We ran r2SCAN meta-GGA on the (111) face of Tb6ThSe8 (terbium thorium selenide) [No. 12] and found that its ΔE_H* (r2SCAN) is -0.29 eV.
We ran r2SCAN meta-GGA on the orthorhombic dimanganese boride (101) surface [No. 70] (slab: large) and found that its ΔE_H* (r2SCAN) is -0.73 eV, its ΔE_Cl* (r2SCAN) is -1.76 eV and its hydrogen adsorption energy minus chlorine adsorption energy with the r2SCAN meta-GGA functional is 1.02 eV.